Computed values

gaseous MgMe(NH2)⁺ (doublet, cation of: amido(methyl)magnesium) was studied in ωB97X-D3(BJ), where its zero-point energy EZP equals 1.587 eV, its lowest normal-mode frequency (harmonic) equals 38 cm^-1 and its highest vibrational frequency in the harmonic approximation equals 3519 cm^-1. anion-doped polar o-ZrO2 with 3.12% of the anion sites occupied by N and 1.56% of the O sites vacant as charge compensation (no applied stress, Zr32O61N2 supercell, polarization reversed uniformly by way of the tetragonal phase) was studied in HSE06 on r2SCAN+rVV10 geometries (remark: not checked against measurements), where its polarisation switching barrier equals 32.1 meV per formula unit. An O atom (bonded to 3 In; 3.28 Å from the defect) at interstitial H (charge +1; as a hydroxyl; nearest metals Zn at 2.5 Å, Zn at 2.6 Å, Ga at 2.7 Å, In at 2.7 Å and In at 2.9 Å) in In-Ga-Zn oxide (amorphous, 2:2:1 metal atomic ratio) was studied in LAK on r2SCAN geometries (remark: such values missed their lab check; a learned potential made the glass), where its ¹⁷O NMR quadrupolar coupling parameter C_Q equals 5.15 MHz. Within DFT-PBEsol, the bcc Mo(110) / 7.2 C atoms per nm² / hcp Ru(0001) junction (bottom-to-top order, 14:15 surface-cell match, maximum strain 1.4%, 11° twist between close-packed rows of successive crystals) (remark: the same calculation in r2SCAN missed its lab check; an idealized interface; the parted faces rebuild; a lower structure may exist) is found to have a W_sep at the weakest cut of 4.91 J/m^2. The reaction Cd* + 2 F* + 2 Al(CH3)3(g) → Cd vacancy + Cd(CH3)2(g) + 2 AlF(CH3)2(g) at a top Cd atom (originally bonded to 7 F) on CdF2(111) (1.50 nm² cell) was studied in HSE06-D3(BJ)//r2SCAN+rVV10 (remark: r2SCAN+rVV10 missed its lab check on which materials etch), where its energy change of the overall reaction per etched atom equals 1.38 eV. Within DFT-r2SCAN, Co substituting for Si at the Σ3 (112)[1-10] symmetric tilt grain boundary in fluorite CoSi2 (one antisite atom per 1.04 nm²) (remark: not checked against measurements; the fracture surfaces are metastable) is found to have a Rice-Wang embrittlement energy per antisite atom, negative if embrittling, antisite atom at the most stable site of either fracture surface of -0.76 eV, a change in the work of separation per unit area, antisite atom at its most stable site on either fracture surface of -0.12 J/m^2 and a free-surface segregation energy of an antisite atom from a substitutional site in bulk CoSi2 to its most stable site on either fracture surface (negative if bound) of -1.55 eV. Within binary-encounter-Bethe (BEB) theory on Hartree-Fock orbitals with an ωB97M-V threshold, gaseous CuF(vtms) (name: fluoro(vinyltrimethylsilane)copper) (remark: not checked against measurements; its ionization threshold is unsure; Hartree-Fock's electronic state may differ from DFT's) is found to have a σ_max (total electron-impact ionization) of 18.2 Å² and a peak position of the electron-impact ionization cross section of 92 eV. Migration of the W interstitial in diamond cubic Si (path: the lowest for long-range travel, charge 0) was studied in DFT-HSE06 (remark: a change of spin could lower the barrier), where its migration energy equals 2.26 eV. gaseous SnMeF3 (name: trifluoro(methyl)tin) was studied in ωB97M-V without VV10//ωB97X-D3(BJ) (remark: not checked against measurements), where its average static electronic dipole polarizability equals 7.03 Å3. Within LC-ωPBE-D3(BJ)/SMD//B3LYP-D4, the aqueous cleavage of the In-N bond of [In(OH)3-NH2]⁻ (a cluster model of InN in an alkali) by F⁻ (microsolvated by 3 extra waters, 1 mol/L etchant, metal binds the entering ligand first) (remark: this method missed its lab check; continuum solvation is poor at so high a charge; includes the metal's uptake of water; the metal may hold too few waters) is found to have a free energy of the pre-reaction complex with respect to the isolated reactants at 25 °C of -14.2 kJ mol⁻¹, a Gibbs energy of activation Δ‡G for TS1 measured from the isolated reactants (formation of the In-F bond, 25 °C) of 5.1 kJ mol⁻¹, an intermediate free energy referenced to the free reactants (bond not yet broken, entering group other than water bonded to the metal, 25 °C) of -13.1 kJ mol⁻¹, a Gibbs free energy of TS2 (In–N bond cleavage) relative to the separated reactants at 25 °C of 14.2 kJ mol⁻¹ and a G(product complex) − G(separated reactants) at 25 °C of -2.8 kJ mol⁻¹. Within harmonic transition-state theory on optB88-vdW//rev-vdW-DF2, the elementary step AlH2(N(CH3)3)* → AlH(N(CH3)3)* + H* over the Ir(111) slab (remark: the same calculation in rev-vdW-DF2 missed its lab check on barriers; a bond is so stretched that an adsorbate may be little more than its pieces) is found to have a log10(k_rev/s⁻¹) at 300 °C, per site at unit coverages of 11.8. Within HSE06 on r2SCAN geometries, a Ga atom (bonded to 5 O at 1.82 to 2.28 Å) in amorphous form of InGaZnO4 (defect-free quenched configuration #2) (remark: such values missed their lab check; a learned potential made the glass) is found to have a nuclear quadrupole coupling constant C_Q of ⁷¹Ga of 23.7 MHz.